Simulation summary

crystal	space group	system	experiment	functional	remark	static dielectric constant
InGa3Al2N6	C222	-	-	PBEsol	-	10
Rb2CaSnTe4	I-42m	-	-	PBEsol	doubtful	10
Na2UO4	Pbam	+3% shear strain between [100] and [010]	-	PBEsol	-	11
BaSrAgSb	F-43m	-	-	PBEsol	doubtful	58
CsBaP	F-43m	-	-	PBEsol	doubtful	13
Sc3In2N5	Immm	biaxial ε∥ = +1.5%, (100) plane	-	r2SCAN	-	50
GeSi3O8	Cmmm	-	-	PBEsol	-	12
Hf3ZrO8	P-4m2	biaxial ε∥ = -2%, (110) plane	-	PBEsol	-	38
SrO6Br2	C2/c	-	-	PBEsol	-	9
LiBa2AgP2	P-6m2	-	-	PBEsol	doubtful	26
wurtzite SiC	-	B4-type starting model	SiC (phase not stated): static permittivity 10 (labelled high frequency)	PBEsol	-	11
Li2GeO3	Cmc21	-	static permittivity 9.5 (single crystal, SAW substrate)	PBEsol	-	7